Calculated properties

LAK ΔSCF on r2SCAN geometries run on amorphous InGaZnO4 of low density (5.24 g/cm³), Zn atom (neighbours O at 1.86, 2.06 and 2.08 Å; H at 1.59 Å; nearest metal In at 2.96 Å; 1.59 Å from the defect) at interstitial H (charge -1; as H on metal; nearest metals Zn at 1.6 Å, Zn at 1.7 Å, In at 3.3 Å, Zn at 3.4 Å and Zn at 3.4 Å) (remark: not checked against measurements; a learned potential made the glass; usually not the lowest form at this charge; without the cell's charged background, about 0.2 eV higher per unit of positive charge) finished: core-level Zn 2p binding-energy shift (relative to its element's mean in the defect-free film) = -0.01 eV